DFT results

When hexagonal In2GaAlS6 (P-6m2) is calculated with PBEsol+D3(BJ) (remark: doubtful: it includes the strain energy of another functional's geometry), the formation energy per atom is -0.76 eV atom⁻¹. We ran WC on SnPF (P$\bar{6}$m2) and found that its formation energy per atom is -0.63 eV atom⁻¹. When SnCdSeTe (P3m1) is calculated with PBEsol, the formation energy per atom is -0.31 eV atom⁻¹. When KBrF6 (R-3) is calculated with SevenNet-l3i5 (machine-learned potential), the formation energy per atom is -1.59 eV atom⁻¹. We ran LDA on Pd$_{4}$GeSi$_{3}$ (Pm) and found that its formation energy per atom is -0.59 eV atom⁻¹. We ran PBEsol on VTaO$_{5}$ (Pm) and found that its formation energy per atom is -2.52 eV atom⁻¹. We ran PBEsol on germanium carbide (P6$_{3}$/mmc) and found that its formation energy per atom is 1.29 eV atom⁻¹. We ran PBEsol on NbLiNaSe$_{2}$ (P3m1) (remark: doubtful: it includes the strain energy of another functional's geometry) and found that its formation energy per atom is -0.68 eV atom⁻¹. We ran PBEsol on InAlAsSb (P3m1) and found that its formation energy per atom is -0.18 eV atom⁻¹. We ran SCAN on lead(II) selenide (Cmcm) (remark: doubtful: it includes the strain energy of another functional's geometry) and found that its formation energy per atom is -0.53 eV atom⁻¹. In the lab, PbSe (Fm-3m) shows a formation enthalpy of -102.9 kJ/mol (298 K). When WHfO$_{5}$ (Amm2) is calculated with PBE (remark: doubtful: it includes the strain energy of another functional's geometry), the formation energy per atom is -2.60 eV atom⁻¹. We ran PET-OMat-S (machine-learned potential) on CdGeNSb (P3m1) and found that its formation energy per atom is 0.25 eV atom⁻¹.